WTeO6 (space group P4/mmm) | WC (remark: doubtful) | mean density of states in a window of roughly ±0.2 eV centred on E<sub>F</sub> 0.093 states/eV per atom